Calculated properties

- pseudomorphic W on Nb(110): DFT-PBEsol (remark: the same calculation in r2SCAN+rVV10 missed its lab check on wetting) energy per atom to add monolayer 1 from the unstrained bulk metal (negative if it wets) 0.55 eV, energy per atom to add monolayer 2 from the unstrained bulk metal 0.03 eV, energy per atom to add monolayer 3 from the unstrained bulk metal 0.09 eV, change in surface energy from the first monolayer, against the bulk metal 1.17 J/m², binding energy per atom of the first monolayer against free atoms (positive if bound) 8.59 eV, energy per atom to bury the first monolayer under the substrate's top layer -0.55 eV
- coherent epitaxial Re film on Ti(0001): RPBE (remark: the same calculation in r2SCAN+rVV10 missed its lab check on wetting; the slab's magnetism may be an artefact) energy per atom to add monolayer 1 from the unstrained bulk metal (negative if it wets) 0.27 eV, energy per atom to add monolayer 2 from the unstrained bulk metal 0.31 eV, change in surface energy from the first monolayer, against the bulk metal 0.56 J/m², binding energy per atom of the first monolayer against free atoms (positive if bound) 6.78 eV, energy per atom to bury the first monolayer under the substrate's top layer -0.54 eV
- coherent epitaxial Ir film on Al(111): r2SCAN+rVV10 (remark: this method missed its lab check on wetting) energy per atom to add monolayer 1 from the unstrained bulk metal (negative if it wets) -0.28 eV, energy per atom to add monolayer 2 from the unstrained bulk metal 0.74 eV, energy per atom to add monolayer 3 from the unstrained bulk metal 0.01 eV, change in surface energy from the first monolayer, against the bulk metal -0.64 J/m², binding energy per atom of the first monolayer against free atoms (positive if bound) 7.85 eV, energy per atom to bury the first monolayer under the substrate's top layer -0.91 eV
- coherent epitaxial Co film on Ni(100): DFT-PBEsol (remark: the same calculation in r2SCAN+rVV10 missed its lab check on wetting) energy per atom to add monolayer 1 from the unstrained bulk metal (negative if it wets) 0.15 eV, change in surface energy from the first monolayer, against the bulk metal 0.40 J/m², binding energy per atom of the first monolayer against free atoms (positive if bound) 5.67 eV, energy per atom to bury the first monolayer under the substrate's top layer -0.21 eV
- pseudomorphic Cu on TiN(111), with a full layer of O in the places of the next N: DFT-PBEsol (remark: the same calculation in r2SCAN+rVV10 missed its lab check on wetting; an idealized termination) energy per atom to add monolayer 1 from the unstrained bulk metal (negative if it wets) 1.50 eV, energy per atom to add monolayer 2 from the unstrained bulk metal 0.02 eV, energy per atom to add monolayer 3 from the unstrained bulk metal 0.38 eV, change in surface energy from the first monolayer, against the bulk metal 3.11 J/m², binding energy per atom of the first monolayer against free atoms (positive if bound) 2.58 eV
- coherent epitaxial Re film on Mg(0001): RPBE (remark: the same calculation in r2SCAN+rVV10 missed its lab check on wetting) energy per atom to add monolayer 1 from the unstrained bulk metal (negative if it wets) 3.06 eV, energy per atom to add monolayer 2 from the unstrained bulk metal -0.43 eV, energy per atom to add monolayer 3 from the unstrained bulk metal 0.98 eV, change in surface energy from the first monolayer, against the bulk metal 5.43 J/m², binding energy per atom of the first monolayer against free atoms (positive if bound) 3.98 eV, energy per atom to bury the first monolayer under the substrate's top layer -1.13 eV
- coherent epitaxial Mo film on Ta(100): rev-vdW-DF2 (remark: the same calculation in r2SCAN+rVV10 missed its lab check on wetting) energy per atom to add monolayer 1 from the unstrained bulk metal (negative if it wets) 0.20 eV, energy per atom to add monolayer 2 from the unstrained bulk metal 0.08 eV, energy per atom to add monolayer 3 from the unstrained bulk metal 0.19 eV, change in surface energy from the first monolayer, against the bulk metal 0.29 J/m², binding energy per atom of the first monolayer against free atoms (positive if bound) 6.56 eV, energy per atom to bury the first monolayer under the substrate's top layer -0.47 eV
- coherent epitaxial Ta film on Rh(111): r2SCAN+rVV10 (remark: this method missed its lab check on wetting; the slab's magnetism may be an artefact) energy per atom to add monolayer 1 from the unstrained bulk metal (negative if it wets) 0.24 eV, energy per atom to add monolayer 2 from the unstrained bulk metal 0.32 eV, energy per atom to add monolayer 3 from the unstrained bulk metal 0.55 eV, change in surface energy from the first monolayer, against the bulk metal 0.61 J/m², binding energy per atom of the first monolayer against free atoms (positive if bound) 8.07 eV, energy per atom to bury the first monolayer under the substrate's top layer -1.02 eV
- pseudomorphic Ti on bare MgO(100): DFT-PBEsol (remark: the same calculation in r2SCAN+rVV10 missed its lab check on wetting) energy per atom to add monolayer 1 from the unstrained bulk metal (negative if it wets) 1.41 eV, energy per atom to add monolayer 2 from the unstrained bulk metal -0.45 eV, energy per atom to add monolayer 3 from the unstrained bulk metal 0.04 eV, change in surface energy from the first monolayer, against the bulk metal 2.57 J/m², binding energy per atom of the first monolayer against free atoms (positive if bound) 4.41 eV
- pseudomorphic Nb on bare TaC(100): rev-vdW-DF2 (remark: the same calculation in r2SCAN+rVV10 missed its lab check on wetting) energy per atom to add monolayer 1 from the unstrained bulk metal (negative if it wets) 0.49 eV, change in surface energy from the first monolayer, against the bulk metal 0.79 J/m²
- coherent epitaxial Nb film on Al(111): DFT-PBEsol (remark: the same calculation in r2SCAN+rVV10 missed its lab check on wetting) energy per atom to add monolayer 1 from the unstrained bulk metal (negative if it wets) 0.68 eV, energy per atom to add monolayer 2 from the unstrained bulk metal 0.09 eV, energy per atom to add monolayer 3 from the unstrained bulk metal 0.18 eV, change in surface energy from the first monolayer, against the bulk metal 1.56 J/m², energy per atom to bury the first monolayer under the substrate's top layer -0.88 eV
- pseudomorphic Ir on Ag(111): r2SCAN+rVV10 (remark: this method missed its lab check on wetting) energy per atom to add monolayer 1 from the unstrained bulk metal (negative if it wets) 1.42 eV, energy per atom to add monolayer 2 from the unstrained bulk metal 0.25 eV, energy per atom to add monolayer 3 from the unstrained bulk metal 0.16 eV, change in surface energy from the first monolayer, against the bulk metal 3.16 J/m², binding energy per atom of the first monolayer against free atoms (positive if bound) 6.16 eV, energy per atom to bury the first monolayer under the substrate's top layer -0.39 eV
- coherent epitaxial Ir film on Ta(110): rev-vdW-DF2 (remark: the same calculation in r2SCAN+rVV10 missed its lab check on wetting) energy per atom to add monolayer 1 from the unstrained bulk metal (negative if it wets) -0.50 eV, energy per atom to add monolayer 2 from the unstrained bulk metal 0.76 eV, energy per atom to add monolayer 3 from the unstrained bulk metal 0.32 eV, change in surface energy from the first monolayer, against the bulk metal -1.05 J/m², binding energy per atom of the first monolayer against free atoms (positive if bound) 8.21 eV, energy per atom to bury the first monolayer under the substrate's top layer 0.05 eV
- pseudomorphic Ti on Ag(110): r2SCAN+rVV10 (remark: this method missed its lab check on wetting) energy per atom to add monolayer 1 from the unstrained bulk metal (negative if it wets) 0.94 eV, energy per atom to add monolayer 2 from the unstrained bulk metal 0.14 eV, energy per atom to add monolayer 3 from the unstrained bulk metal -0.26 eV, change in surface energy from the first monolayer, against the bulk metal 1.28 J/m², binding energy per atom of the first monolayer against free atoms (positive if bound) 3.93 eV, energy per atom to bury the first monolayer under the substrate's top layer -0.43 eV
- pseudomorphic V on Fe(100): r2SCAN+rVV10 (remark: this method missed its lab check on wetting) energy per atom to add monolayer 1 from the unstrained bulk metal (negative if it wets) -0.03 eV, energy per atom to add monolayer 2 from the unstrained bulk metal -0.03 eV, change in surface energy from the first monolayer, against the bulk metal -0.06 J/m², binding energy per atom of the first monolayer against free atoms (positive if bound) 4.94 eV, energy per atom to bury the first monolayer under the substrate's top layer 0.02 eV
- coherently strained Pt film on bare TaC(100): RPBE (remark: the same calculation in r2SCAN+rVV10 missed its lab check on wetting) energy per atom to add monolayer 1 from the unstrained bulk metal (negative if it wets) 0.41 eV, energy per atom to add monolayer 2 from the unstrained bulk metal 0.06 eV, energy per atom to add monolayer 3 from the unstrained bulk metal 0.17 eV, change in surface energy from the first monolayer, against the bulk metal 0.66 J/m², binding energy per atom of the first monolayer against free atoms (positive if bound) 4.42 eV
- coherently strained W film on bare TaC(100): r2SCAN+rVV10 (remark: this method missed its lab check on wetting) energy per atom to add monolayer 1 from the unstrained bulk metal (negative if it wets) 2.02 eV, energy per atom to add monolayer 2 from the unstrained bulk metal -0.42 eV, energy per atom to add monolayer 3 from the unstrained bulk metal 0.33 eV, change in surface energy from the first monolayer, against the bulk metal 3.27 J/m², binding energy per atom of the first monolayer against free atoms (positive if bound) 6.33 eV
- coherent epitaxial Rh film on Al(100): rev-vdW-DF2 (remark: the same calculation in r2SCAN+rVV10 missed its lab check on wetting) energy per atom to add monolayer 1 from the unstrained bulk metal (negative if it wets) -0.51 eV, energy per atom to add monolayer 2 from the unstrained bulk metal 0.60 eV, energy per atom to add monolayer 3 from the unstrained bulk metal -0.03 eV, change in surface energy from the first monolayer, against the bulk metal -1.00 J/m², binding energy per atom of the first monolayer against free atoms (positive if bound) 6.62 eV, energy per atom to bury the first monolayer under the substrate's top layer -1.28 eV
- pseudomorphic Pd on bare cubic TaN(100): DFT-PBEsol (remark: the same calculation in r2SCAN+rVV10 missed its lab check on wetting; depends on the slab's thickness, as the crystal is unstable; includes a change of the substrate itself; a soft, vacancy-free slab, unlike the real crystal; the slab's layers can slide, which moves energies by 0.2 eV) energy per atom to add monolayer 1 from the unstrained bulk metal (negative if it wets) 0.33 eV, change in surface energy from the first monolayer, against the bulk metal 0.55 J/m², binding energy per atom of the first monolayer against free atoms (positive if bound) 4.11 eV
- coherent epitaxial Nb film on Re(0001): rev-vdW-DF2 (remark: the same calculation in r2SCAN+rVV10 missed its lab check on wetting) energy per atom to add monolayer 1 from the unstrained bulk metal (negative if it wets) 0.06 eV, change in surface energy from the first monolayer, against the bulk metal 0.14 J/m², energy per atom to bury the first monolayer under the substrate's top layer 0.37 eV
- coherent epitaxial Zn film on W(100): DFT-PBEsol (remark: the same calculation in r2SCAN+rVV10 missed its lab check on wetting) energy per atom to add monolayer 1 from the unstrained bulk metal (negative if it wets) -1.35 eV, energy per atom to add monolayer 2 from the unstrained bulk metal 0.09 eV, energy per atom to add monolayer 3 from the unstrained bulk metal 0.12 eV, change in surface energy from the first monolayer, against the bulk metal -2.17 J/m², binding energy per atom of the first monolayer against free atoms (positive if bound) 2.93 eV, energy per atom to bury the first monolayer under the substrate's top layer 2.40 eV
- coherent epitaxial Rh film on Ir(110): rev-vdW-DF2 (remark: the same calculation in r2SCAN+rVV10 missed its lab check on wetting) energy per atom to add monolayer 1 from the unstrained bulk metal (negative if it wets) -0.33 eV, energy per atom to add monolayer 2 from the unstrained bulk metal -0.01 eV, energy per atom to add monolayer 3 from the unstrained bulk metal -0.01 eV, change in surface energy from the first monolayer, against the bulk metal -0.50 J/m², binding energy per atom of the first monolayer against free atoms (positive if bound) 6.44 eV, energy per atom to bury the first monolayer under the substrate's top layer 0.36 eV
- coherent epitaxial Pd film on Ag(110): rev-vdW-DF2 (remark: the same calculation in r2SCAN+rVV10 missed its lab check on wetting) energy per atom to add monolayer 1 from the unstrained bulk metal (negative if it wets) 0.31 eV, energy per atom to add monolayer 2 from the unstrained bulk metal 0.16 eV, energy per atom to add monolayer 3 from the unstrained bulk metal 0.08 eV, change in surface energy from the first monolayer, against the bulk metal 0.41 J/m², binding energy per atom of the first monolayer against free atoms (positive if bound) 3.72 eV, energy per atom to bury the first monolayer under the substrate's top layer -0.37 eV
- pseudomorphic Al on single-layer WS2: rev-vdW-DF2 (remark: the same calculation in r2SCAN+rVV10 missed its lab check on wetting) energy per atom to add monolayer 1 from the unstrained bulk metal (negative if it wets) 0.94 eV, energy per atom to add monolayer 2 from the unstrained bulk metal 0.21 eV, energy per atom to add monolayer 3 from the unstrained bulk metal 0.05 eV, change in surface energy from the first monolayer, against the bulk metal 1.72 J/m², binding energy per atom of the first monolayer against free atoms (positive if bound) 2.41 eV
- pseudomorphic V on Cu(100): r2SCAN+rVV10 (remark: this method missed its lab check on wetting) energy per atom to add monolayer 1 from the unstrained bulk metal (negative if it wets) 0.72 eV, energy per atom to add monolayer 2 from the unstrained bulk metal -0.25 eV, energy per atom to add monolayer 3 from the unstrained bulk metal 0.13 eV, change in surface energy from the first monolayer, against the bulk metal 1.81 J/m², binding energy per atom of the first monolayer against free atoms (positive if bound) 4.20 eV, energy per atom to bury the first monolayer under the substrate's top layer -0.40 eV
- coherent epitaxial Zr film on Nb(100): RPBE (remark: the same calculation in r2SCAN+rVV10 missed its lab check on wetting) energy per atom to add monolayer 1 from the unstrained bulk metal (negative if it wets) -0.60 eV, energy per atom to add monolayer 2 from the unstrained bulk metal 0.22 eV, energy per atom to add monolayer 3 from the unstrained bulk metal 0.03 eV, change in surface energy from the first monolayer, against the bulk metal -0.86 J/m², binding energy per atom of the first monolayer against free atoms (positive if bound) 6.26 eV, energy per atom to bury the first monolayer under the substrate's top layer 1.06 eV
- pseudomorphic Fe on Ag(110): DFT-PBEsol (remark: the same calculation in r2SCAN+rVV10 missed its lab check on wetting) energy per atom to add monolayer 1 from the unstrained bulk metal (negative if it wets) 1.68 eV, change in surface energy from the first monolayer, against the bulk metal 2.32 J/m², binding energy per atom of the first monolayer against free atoms (positive if bound) 3.97 eV, energy per atom to bury the first monolayer under the substrate's top layer -0.28 eV
- coherently strained Hf film on bare ZrN(100): rev-vdW-DF2 (remark: the same calculation in r2SCAN+rVV10 missed its lab check on wetting) energy per atom to add monolayer 1 from the unstrained bulk metal (negative if it wets) 0.26 eV, energy per atom to add monolayer 2 from the unstrained bulk metal -0.21 eV, energy per atom to add monolayer 3 from the unstrained bulk metal 0.09 eV, change in surface energy from the first monolayer, against the bulk metal 0.39 J/m², binding energy per atom of the first monolayer against free atoms (positive if bound) 6.22 eV
- coherent epitaxial Co film on V(110): r2SCAN+rVV10 (remark: this method missed its lab check on wetting; the program warned about an electronic state; the slab's magnetism may be an artefact; the reference is hcp Co, though this method puts fcc lower) energy per atom to add monolayer 1 from the unstrained bulk metal (negative if it wets) -0.24 eV, change in surface energy from the first monolayer, against the bulk metal -0.60 J/m²
- coherent epitaxial Ir film on Fe(100): rev-vdW-DF2 (remark: the same calculation in r2SCAN+rVV10 missed its lab check on wetting) energy per atom to add monolayer 1 from the unstrained bulk metal (negative if it wets) -0.04 eV, energy per atom to add monolayer 2 from the unstrained bulk metal 0.33 eV, energy per atom to add monolayer 3 from the unstrained bulk metal -0.06 eV, change in surface energy from the first monolayer, against the bulk metal -0.07 J/m², binding energy per atom of the first monolayer against free atoms (positive if bound) 7.74 eV, energy per atom to bury the first monolayer under the substrate's top layer 0.00 eV
- coherent epitaxial W film on Ag(100): DFT-PBEsol (remark: the same calculation in r2SCAN+rVV10 missed its lab check on wetting) energy per atom to add monolayer 1 from the unstrained bulk metal (negative if it wets) 2.60 eV, energy per atom to add monolayer 2 from the unstrained bulk metal 0.13 eV, energy per atom to add monolayer 3 from the unstrained bulk metal 0.59 eV, change in surface energy from the first monolayer, against the bulk metal 5.08 J/m², binding energy per atom of the first monolayer against free atoms (positive if bound) 6.54 eV, energy per atom to bury the first monolayer under the substrate's top layer -0.89 eV
- pseudomorphic Ru on Cu(100): r2SCAN+rVV10 (remark: this method missed its lab check on wetting) energy per atom to add monolayer 1 from the unstrained bulk metal (negative if it wets) 0.99 eV, energy per atom to add monolayer 2 from the unstrained bulk metal 0.48 eV, energy per atom to add monolayer 3 from the unstrained bulk metal 0.34 eV, change in surface energy from the first monolayer, against the bulk metal 2.51 J/m², binding energy per atom of the first monolayer against free atoms (positive if bound) 5.68 eV, energy per atom to bury the first monolayer under the substrate's top layer -0.20 eV